First-principles data

Na3LiS4 (space group C222) | vdW-DF3-opt1 | atomic volume 26.1 A^3/atom